We ran ωB97M-V/SMD//B3LYP-D4 on the fourth transition state in the aqueous cleavage of the Si-N bond of Si(CH3)(NH2)2-NHSiH3 (a cluster model of SiCN) by water (helped by H3PO4) (3 further explicit waters, etchant at 1 mol/L, associative path; at this point: Si-N breaks) and found that its Si-N Wiberg bond order (bond to the leaving group) is 0.10, its intrinsic atomic orbital charge on the central Si is 1.75 e and its intrinsic atomic orbital charge on the leaving N is -1.02 e.

We ran HSE06 on r2SCAN geometries on a Ga atom (bonded to 4 O at 1.82 to 1.87 Å) (the lower in coupling of 2 such) in underdense amorphous InGaZnO4 of density 4.75 g/cm³ (defect-free, quenched sample 5) (remark: such values missed their lab check; a learned potential made the glass) and found that its quadrupole coupling C_Q of ⁷¹Ga is -13.2 MHz.

We ran optB86b-vdW on r2SCAN geometries on interstitial W diffusion in Ti2AlN in P63/mmc (remark: not checked against measurements; a lower, disordered structure isn't counted) and found that its migration barrier (within the (001) plane) is 0.37 eV, its upper bound on the migration barrier (in all three dimensions) is 8.50 eV and its solution energy at the highest saddle (against bulk W) is 4.07 eV.

We ran r2SCAN + transition-state theory with r2SCAN vibrations on an isolated Al adatom on C2/m-phase CuAl(20-1) with Al/Cu termination (top atoms shifted to the lowest form found in the cut's own cell, cell with β = 125°) (remark: this method missed its lab check on pure metals' adatoms; this form of the face wouldn't be stable in equilibrium) and found that its log10 of the defect's own diffusion coefficient in cm²/s at 300 °C (across [0-10]) is -10.7, its log10 of the surface mass-transport diffusivity δD in cm³/s at 100 °C (across [0-10], stoichiometric crystal) is -27.7, its log10 of the surface mass-transport diffusivity δD in cm³/s at 300 °C (across [0-10], stoichiometric crystal) is -21.0 and its log10 of the surface mass-transport diffusivity δD in cm³/s at 400 °C (across [0-10], stoichiometric crystal) is -19.2.